Relaxed structures from a DFT study of the gas-phase addition Mo((CH3)3CN)2Cl2 + N2H4 → Mo((CH3)3CNH)((CH3)3CN)(NH2NH)Cl2

They can include metastable forms and fragments. Learned potentials proposed many of the starting structures.

A free molecule (8 C, 2 Cl, 22 H, 1 Mo and 4 N atoms, singlet), relaxed in ωB97X-D3(BJ):
37
pbc="F F F"
Mo 1.352 -0.728 0.554
C 0.325 2.062 -1.601
H 1.213 2.008 -2.25
H -0.313 2.889 -1.95
H -0.23 1.12 -1.708
C 0.74 2.276 -0.14
C -0.49 2.361 0.768
H -0.185 2.483 1.818
H -1.092 1.447 0.693
H -1.121 3.217 0.481
C 1.572 3.557 -0.009
H 0.983 4.434 -0.318
H 2.47 3.508 -0.646
H 1.892 3.708 1.035
N 1.586 1.141 0.283
H 2.561 1.4 0.4
C -1.498 -2.971 -0.174
H -2.493 -3.423 -0.305
H -0.916 -3.138 -1.093
H -0.999 -3.47 0.671
C -1.636 -1.467 0.106
C -2.329 -0.76 -1.063
H -1.765 -0.91 -1.997
H -3.342 -1.169 -1.195
H -2.416 0.32 -0.876
C -2.366 -1.223 1.433
H -2.47 -0.146 1.629
H -1.805 -1.67 2.266
H -3.372 -1.67 1.392
N -0.289 -0.953 0.241
Cl 3.877 -0.612 0.936
Cl 1.201 -1.341 2.81
N 1.972 -1.762 -1.092
H 2.928 -1.474 -1.291
N 2.039 -2.679 -0.012
H 2.968 -2.879 0.346
H 1.447 -3.487 -0.143

The reactants' complex (8 C, 2 Cl, 22 H, 1 Mo and 4 N atoms, singlet), relaxed in ωB97X-D3(BJ):
37
pbc="F F F"
Mo -0.76 -1.073 -0.428
C -1.092 2.135 1.163
H -0.89 3.186 1.423
H -0.364 1.494 1.679
H -2.098 1.87 1.523
C -0.997 1.932 -0.354
C 0.417 2.233 -0.863
H 1.151 1.594 -0.353
H 0.487 2.04 -1.944
H 0.675 3.288 -0.675
C -2.029 2.802 -1.084
H -3.047 2.561 -0.74
H -1.839 3.869 -0.892
H -1.978 2.631 -2.171
N -1.318 0.539 -0.645
C 2.088 -0.103 2.2
H 3.028 -0.234 2.758
H 1.248 -0.19 2.906
H 2.079 0.909 1.768
C 1.975 -1.167 1.1
C 3.092 -1.011 0.059
H 3.081 0 -0.375
H 2.961 -1.736 -0.757
H 4.072 -1.179 0.533
C 1.982 -2.578 1.706
H 2.913 -2.75 2.269
H 1.906 -3.334 0.91
H 1.127 -2.704 2.387
N 0.725 -0.988 0.403
Cl 0.167 -1.826 -2.471
Cl -1.951 -2.01 1.387
N -2.615 -1.999 -1.455
H -2.511 -2.993 -1.643
H -3.397 -1.933 -0.808
N -3.031 -1.382 -2.7
H -3.023 -0.384 -2.496
H -2.233 -1.507 -3.32
